Calculated properties

According to SevenNet-l3i5 (machine-learned potential), As2 Cd2 Sr1 in #164 (on the lattice of SrCd2P2) has a frequency of the lowest Γ-point optical mode (negative values denote imaginary frequencies) of 65.46 cm^-1.

According to PET-OMat-S (machine-learned potential), Ag1 Ga2 Ti1 in #225 has a frequency of the lowest Γ-point optical mode (negative values denote imaginary frequencies) of 125.0 cm^-1.

According to RPBE, rutile MgF2 in P42/mnm has a frequency of the lowest Γ-point optical mode (negative values denote imaginary frequencies) of 81.78 cm^-1.

According to SevenNet-l3i5 (machine-learned potential), TiNbVN3 in Imm2 has a frequency of the lowest Γ-point optical mode (negative values denote imaginary frequencies) of 124.5 cm^-1.

At the MACE-MPA-0+D3(BJ) (machine-learned potential) level, Cd2 O6 Si1 Sn1 in #146 shows a frequency of the lowest Γ-point optical mode (negative values denote imaginary frequencies) of 108.3 cm^-1.

At the PBEsol level, In2 Si1 Sn1 Ti12 in #187 shows a frequency of the lowest Γ-point optical mode (negative values denote imaginary frequencies) of 89.61 cm^-1.

According to r²SCAN, ordered Ga₀.₇₅Al₀.₂₅As in #156 (+1.2% uniaxial strain along [0001]) has a frequency of the lowest Γ-point optical mode (negative values denote imaginary frequencies) of 55.45 cm^-1.

According to r²SCAN, Al3 As1 P2 in #156 has a frequency of the lowest Γ-point optical mode (negative values denote imaginary frequencies) of 83.88 cm^-1 and a direction-averaged optical dielectric constant of 7.602.